Calculated properties

r2SCAN gives Ta₂Co₂AlSb(110) surface (I4̄2d, #122) (10.2 Å thick film) a surface energy of 2.51 J/m².
HSE03 gives NiAuSn₂(010) surface (Pmmn, #59) (9.0 Å thick film) (remark: doubtful: it includes the strain energy of another functional's geometry) a surface energy of 0.69 J/m².
LDA predicts that YNiP₂(100) surface (I4̄m2, #119) (7.5 Å thick film) (remark: doubtful: it includes the strain energy of another functional's geometry) has a surface energy of 1.86 J/m².
WC gives the (110) surface of L10 FeNi (P4/mmm) (5.2 Å film) a surface energy of 3.07 J/m².
HSE06 predicts that the (101) surface of FeCo3Ga2 (P4/mmm) (10.8 Å film) (remark: doubtful: it includes the strain energy of another functional's geometry) has a surface energy of 1.80 J/m².
PET-OMat-S (machine-learned potential) predicts that CoCu(112̄0) surface (R3̄m, #166) (6.2 Å thick film) has a surface energy of 2.09 J/m².
r2SCAN+rVV10 gives the (001) surface of NbMn4P2 (P42/mnm) (5.4 Å film) (remark: doubtful: it includes the strain energy of another functional's geometry) a surface energy of 3.22 J/m².
PET-OMat-S (machine-learned potential) gives WPt₅Cu₄(110) surface (P4/mmm, #123) (3.9 Å thick film) a surface energy of 1.94 J/m².